formula	symmetry	case	functional	remark	Q at fixed vacancy concentration [eV]
TaC	Fm$\bar{3}$m	vacancy-assisted Ru migration, on C's site, paired with a vacancy of C	PBEsol on r²SCAN geometries	the same calculation in r2SCAN missed its lab check	2.61